Calculated properties

BaCaPdAu (R3m) by r2SCAN => ρ × λ (worst axis) 24.2 ×10⁻¹⁶ Ω m²
Ca2Co3Ga9 (C2/c, no. 15) by r2SCAN => ρ × λ (worst axis) 61.8 ×10⁻¹⁶ Ω m²
SrMgGe3 (Cmcm) by r2SCAN => ρ × λ (worst axis) 36.0 ×10⁻¹⁶ Ω m²
Y2NiRh3Ge4 (P-4m2, no. 115) by r2SCAN => ρ × λ (worst axis) 25.7 ×10⁻¹⁶ Ω m², spin polarization of the current 8 %
BaCu4Al8 (I4/mmm, no. 139) by r2SCAN => ρ × λ (worst axis) 18.4 ×10⁻¹⁶ Ω m²
Ti4Ir2Zn3 (C2/m, no. 12) by r2SCAN => ρ × λ (worst axis) 23.1 ×10⁻¹⁶ Ω m²
NdCo2As2 (I4/mmm, no. 139) by r2SCAN => ρ × λ (worst axis) 19.6 ×10⁻¹⁶ Ω m², spin polarization of the current 34 %
Rh2Zn2Ge (P4/mbm) by r2SCAN => ρ × λ (worst axis) 19.7 ×10⁻¹⁶ Ω m²
ordered W1.5Mo1.5Al (R32, no. 155) by r2SCAN => ρ × λ (worst axis) 13.7 ×10⁻¹⁶ Ω m²
Zr2Ir5Si3 (Cmc21, no. 36) by r2SCAN => ρ × λ (worst axis) 73.1 ×10⁻¹⁶ Ω m²
ScHfPt4Al2 (P-6m2, no. 187) by r2SCAN => ρ × λ (worst axis) 28.6 ×10⁻¹⁶ Ω m²
ScNi3Zn9 (C2/m, no. 12) by r2SCAN => ρ × λ (worst axis) 17.6 ×10⁻¹⁶ Ω m²